Crystal	Symmetry	System	Functional	Near-Fermi-level density of states (DOS, window half-width ≈ 0.2 eV) [states/eV per atom]
MoCr8	I4/mmm	(101) surface, 5.4 Å film	r2SCAN	1.254